Computed values

With r2SCAN+rVV10//rev-vdW-DF2, we obtain for loss of one Br atom from adsorbed SiBr2I to the surface, forming SiBrI* and Br*, on Si-terminated TaSi2(10-12) (remark: not checked against measurements) a reaction energy (each species adsorbed separately) of -0.38 eV.